Calculated properties

When Ir$_{5}$Co$_{3}$ (space group P4/mmm, no. 123) is calculated with PBEsol, the D(E) averaged from about 0.2 eV below to about 0.2 eV above E$_{F}$ is 1.185 states/eV per atom, the spin polarization near E$_{F}$ is -6.92 %, the shear modulus (VRH average) is 199.9 GPa, the E$_{VRH}$ is 497.9 GPa, the single-crystal elastic constant C11 is 631.3 GPa and the single-crystal elastic constant C12 is 135.9 GPa.